Within PBE+U, rhombohedral Ti2MnCdO6 (R3) (remark: doubtful) is found to have a hole effective mass (harmonic mean over directions) of 4.572 m0.
orthorhombic AlGa2P2As (Imm2) was studied in PBEsol+D3(BJ), where its hole effective mass (harmonic mean over directions) equals 0.220 m0.
Within PBE+D3, cubic Sr3SbCl3 (Pm-3m) is found to have a hole effective mass (harmonic mean over directions) of 0.330 m0.
cubic ordered In0.25Al0.75As (P-43m) (+2.25% uniaxial strain along [001]) was studied in PBE, where its hole effective mass (harmonic mean over directions) equals 0.182 m0, its strain energy E_s equals 2.545 meV per atom and its uniaxial stress (tension positive) equals 1.511 GPa.
Within PBE, a 2D sheet of SnS2 (+2% biaxial strain in its plane) is found to have a hole effective mass (harmonic mean over directions) of 0.513 m0, a strain energy E_s of 8.040 meV per atom and an avg. in-plane σ_2D (tension > 0) of 1.599 N/m.
Within PBE+D4, monoclinic Sb4S2TeSeI4 (Pm) (+3.6% shear strain between [010] and [100]) is found to have a hole effective mass (harmonic mean over directions) of 1.962 m0, a strain energy E_s of 0.785 meV per atom and a shearing stress of 0.224 GPa.
orthorhombic SiO2 (Pccn) was studied in PBE (remark: doubtful), where its hole effective mass (harmonic mean over directions) equals 2.297 m0.
Within PBE, monoclinic AlGa2InO6 (Cm) (at 3 GPa) (remark: doubtful) is found to have a hole effective mass (harmonic mean over directions) of 5.115 m0.